First-principles data

formula & space group & case & functional & remark & result \\
\hline
tantalum metal & Im$\bar{3}$m & uniaxial tension along [111] superimposed on a constant hydrostatic pressure of 4 GPa, other stress components relaxed, stress and strain relative to the hydrostatic state & r²SCAN & the structure may change to another form before the highest stress & lateral strain normal to both the tensile axis and [1$\bar{1}$0] at 9.4% elongation -3.2 %; lateral strain normal to both the tensile axis and [1$\bar{1}$0] at 10% elongation -3.4 %; lateral strain normal to both the tensile axis and [1$\bar{1}$0] at 12.5% elongation -4.2 %; lateral strain normal to both the tensile axis and [1$\bar{1}$0] at 15% elongation -4.8 %; lateral strain normal to both the tensile axis and [1$\bar{1}$0] at 17.5% elongation -5.3 %; lateral strain normal to both the tensile axis and [1$\bar{1}$0] at 20% elongation -5.8 % \\
tungsten silicide & I4/mmm & C11b crystal, compressed along [100], cell otherwise free to relax & r²SCAN & - & transverse strain along [010] at 0.8% compressive strain 0.2 %; transverse strain along [010] at 2% compressive strain 0.5 %; transverse strain along [010] at 4% compressive strain 1.0 %; transverse strain along [010] at 6% compressive strain 1.7 %; transverse strain along [010] at 8% compressive strain 2.4 %; transverse strain along [010] at 10% compressive strain 3.2 % \\
aluminium & Fm$\bar{3}$m & uniaxial tension along [100] superimposed on a constant hydrostatic pressure of 8 GPa, other stress components relaxed, stress and strain relative to the hydrostatic state & r²SCAN & - & ε$_{trans}$ along [010] at ε$_{axial}$ = +15% -3.2 % \\
ruthenium monosilicide & Pm$\bar{3}$m & tensile axis ∥ [111], all other σ$_{ij}$ = 0 & r²SCAN & past the first instability in r2SCAN & ε$_{trans}$ along [1$\bar{1}$0] at ε$_{axial}$ = +10% -2.9 %; ε$_{trans}$ along [1$\bar{1}$0] at ε$_{axial}$ = +12.5% -3.4 %; ε$_{trans}$ along [1$\bar{1}$0] at ε$_{axial}$ = +15% -4.0 %; ε$_{trans}$ along [1$\bar{1}$0] at ε$_{axial}$ = +17.5% -4.6 %; ε$_{trans}$ along [1$\bar{1}$0] at ε$_{axial}$ = +20% -5.1 %; ε$_{trans}$ along [1$\bar{1}$0] at ε$_{axial}$ = +22.5% -5.7 % \\
titanium & P6$_3$/mmc & tensile axis ∥ [10$\bar{1}$0], all other σ$_{ij}$ = 0 & r²SCAN & in r2SCAN the structure is unstable, or nearly so, even before it's strained; run without spin, though a magnetic state lies lower at the highest stress & ε$_{trans}$ along [$\bar{1}$2$\bar{1}$0] at ε$_{axial}$ = +1% -0.4 %; ε$_{trans}$ along [$\bar{1}$2$\bar{1}$0] at ε$_{axial}$ = +2.5% -0.8 %; ε$_{trans}$ along [$\bar{1}$2$\bar{1}$0] at ε$_{axial}$ = +5% -1.6 %; ε$_{trans}$ along [$\bar{1}$2$\bar{1}$0] at ε$_{axial}$ = +7.5% -2.2 %; ε$_{trans}$ along [$\bar{1}$2$\bar{1}$0] at ε$_{axial}$ = +10% -2.6 %; ε$_{trans}$ along [$\bar{1}$2$\bar{1}$0] at ε$_{axial}$ = +12.5% -2.7 % \\
germanium monotelluride & R3m & polar rhombohedral structure, in tension along [0001], other stresses relaxed & r²SCAN & - & lateral strain normal to both the tensile axis and [2$\bar{1}$$\bar{1}$0] at 8.8% elongation -1.3 %; lateral strain normal to both the tensile axis and [2$\bar{1}$$\bar{1}$0] at 10% elongation -1.5 %; lateral strain normal to both the tensile axis and [2$\bar{1}$$\bar{1}$0] at 11% elongation -1.6 %; lateral strain normal to both the tensile axis and [2$\bar{1}$$\bar{1}$0] at 12.5% elongation -1.8 %; lateral strain normal to both the tensile axis and [2$\bar{1}$$\bar{1}$0] at 15% elongation -2.2 % \\
gallium(III) nitride & P6$_3$mc & ordered alloy with In substituting for 1 of 4 Ga atoms, wurtzite, charge-neutral Ga$_3$InN$_4$ supercell, space group P3m1, In occupying entire (0001) planes, uniaxial tension along [0001], other stress components relaxed & r²SCAN & - & ε$_{trans}$ along [2$\bar{1}$$\bar{1}$0] at ε$_{axial}$ = +14% -1.6 %; ε$_{trans}$ along [2$\bar{1}$$\bar{1}$0] at ε$_{axial}$ = +14.6% -1.6 %; ε$_{trans}$ along [2$\bar{1}$$\bar{1}$0] at ε$_{axial}$ = +15% -1.6 %; ε$_{trans}$ along [2$\bar{1}$$\bar{1}$0] at ε$_{axial}$ = +15.6% -1.5 %; ε$_{trans}$ along [2$\bar{1}$$\bar{1}$0] at ε$_{axial}$ = +16.2% -1.5 %; ε$_{trans}$ along [2$\bar{1}$$\bar{1}$0] at ε$_{axial}$ = +17.5% -1.2 % \\
nickel monosilicide & Pnma & MnP-type, b < a < c, uniaxial tension along [010], all other stress components relaxed & r²SCAN & - & ε$_{trans}$ along [100] at ε$_{axial}$ = +18.8% -3.3 %; ε$_{trans}$ along [100] at ε$_{axial}$ = +20% -3.5 % \\
TiN & Fm-3m & in tension along [100], other stresses relaxed & r²SCAN & past the first instability in r2SCAN & ε$_{trans}$ along [010] at ε$_{axial}$ = +10% -1.4 %; ε$_{trans}$ along [010] at ε$_{axial}$ = +12.5% -1.8 %; ε$_{trans}$ along [010] at ε$_{axial}$ = +15% -2.1 %; ε$_{trans}$ along [010] at ε$_{axial}$ = +17.5% -2.4 % \\
iridium & Fm$\bar{3}$m & uniaxial tension along [100] superimposed on a constant hydrostatic pressure of 8 GPa, other stress components relaxed, stress and strain relative to the hydrostatic state & r²SCAN & - & ε$_{trans}$ along [010] at ε$_{axial}$ = +1% -0.3 %; ε$_{trans}$ along [010] at ε$_{axial}$ = +2.5% -0.7 %; ε$_{trans}$ along [010] at ε$_{axial}$ = +5% -1.3 %; ε$_{trans}$ along [010] at ε$_{axial}$ = +7.5% -1.8 %; ε$_{trans}$ along [010] at ε$_{axial}$ = +10% -2.4 % \\
SiC & P63mc & 4H polytype, in tension along [10-11], other stresses relaxed & r²SCAN & - & ε$_{trans}$ along [$\bar{1}$2$\bar{1}$0] at ε$_{axial}$ = +1% -0.1 %; ε$_{trans}$ along [$\bar{1}$2$\bar{1}$0] at ε$_{axial}$ = +2.5% -0.2 %; ε$_{trans}$ along [$\bar{1}$2$\bar{1}$0] at ε$_{axial}$ = +5% -0.3 %; ε$_{trans}$ along [$\bar{1}$2$\bar{1}$0] at ε$_{axial}$ = +7.5% -0.4 %; ε$_{trans}$ along [$\bar{1}$2$\bar{1}$0] at ε$_{axial}$ = +10% -0.4 %; ε$_{trans}$ along [$\bar{1}$2$\bar{1}$0] at ε$_{axial}$ = +12.5% -0.5 % \\
wolfram & Im$\bar{3}$m & relaxed [100] tensile loading at a fixed hydrostatic pressure of −2 GPa, stress and strain measured from equilibrium at that pressure & r²SCAN & - & ε$_{trans}$ along [010] at ε$_{axial}$ = +15% -4.4 %; ε$_{trans}$ along [010] at ε$_{axial}$ = +17.5% -5.2 %; ε$_{trans}$ along [010] at ε$_{axial}$ = +20% -6.3 % \\
elemental silicon & Fd$\bar{3}$m & ordered alloy with Al substituting for 1 of 16 Si atoms, neutral Si$_{15}$Al supercell, space group F$\bar{4}$3m, uniaxial tension along [111], all other stress components relaxed & r²SCAN & - & lateral strain normal to both the tensile axis and [1$\bar{1}$0] at 15% elongation -2.2 %; lateral strain normal to both the tensile axis and [1$\bar{1}$0] at 17.5% elongation -2.3 %; lateral strain normal to both the tensile axis and [1$\bar{1}$0] at 18.8% elongation -2.4 %; lateral strain normal to both the tensile axis and [1$\bar{1}$0] at 20% elongation -2.5 %; lateral strain normal to both the tensile axis and [1$\bar{1}$0] at 21.2% elongation -2.6 %; lateral strain normal to both the tensile axis and [1$\bar{1}$0] at 22.5% elongation -2.6 % \\
nickel monoaluminide & Pm$\bar{3}$m & uniaxial tension along [100] superimposed on a constant hydrostatic pressure of 4 GPa, other stress components relaxed, stress and strain relative to the hydrostatic state & r²SCAN & - & ε$_{trans}$ along [010] at ε$_{axial}$ = +30% -9.7 %; ε$_{trans}$ along [010] at ε$_{axial}$ = +32.5% -10.0 %; ε$_{trans}$ along [010] at ε$_{axial}$ = +35% -10.3 %; ε$_{trans}$ along [010] at ε$_{axial}$ = +37.5% -10.6 % \\
gallium(III) arsenide & F$\bar{4}$3m & tensile axis ∥ [110], all other σ$_{ij}$ = 0 & r²SCAN & - & lateral strain normal to both the tensile axis and [001] at 15% elongation 0.1 %; lateral strain normal to both the tensile axis and [001] at 17.5% elongation 0.2 %; lateral strain normal to both the tensile axis and [001] at 20% elongation 0.4 %; lateral strain normal to both the tensile axis and [001] at 22.5% elongation 0.4 %; lateral strain normal to both the tensile axis and [001] at 25% elongation 0.5 %; lateral strain normal to both the tensile axis and [001] at 27.5% elongation 0.5 % \\
ruthenium metal & Fm$\bar{3}$m & tensile axis ∥ [111], all other σ$_{ij}$ = 0 & r²SCAN & past the first instability in r2SCAN & lateral strain normal to both the tensile axis and [1$\bar{1}$0] at 20% elongation -2.7 %; lateral strain normal to both the tensile axis and [1$\bar{1}$0] at 22.5% elongation -3.0 %; lateral strain normal to both the tensile axis and [1$\bar{1}$0] at 25% elongation -3.3 % \\
cobalt disilicide & Fm$\bar{3}$m & fluorite structure, [100] tension superimposed on a constant hydrostatic tension of 2 GPa, other stress components relaxed, stress and strain relative to the hydrostatic state & r²SCAN & run without spin, though a magnetic state lies lower at the highest stress; past the first instability in r2SCAN & ε$_{trans}$ along [010] at ε$_{axial}$ = +60% -9.9 %; ε$_{trans}$ along [010] at ε$_{axial}$ = +62.5% -10.0 %; ε$_{trans}$ along [010] at ε$_{axial}$ = +65% -10.1 % \\
metallic rhodium & Fm$\bar{3}$m & tensile axis ∥ [110], all other σ$_{ij}$ = 0 & r²SCAN & - & ε$_{trans}$ along [001] at ε$_{axial}$ = +11.2% -5.4 %; ε$_{trans}$ along [001] at ε$_{axial}$ = +12.5% -6.2 % \\